First-principles data

Q: What does DFT (PBEsol) give for the Ir(Pt) defect in L12-ordered PtFe3 (sublattice concentration 1/8)?
A: The N(E) within ~0.4 eV of E_F is 1.318 states/eV per atom, the spin polarization P close to the Fermi level is -16.47 %, the net spin magnetic moment per cell is 62.55 μB and the highest spin moment of any atom is 2.608 μB.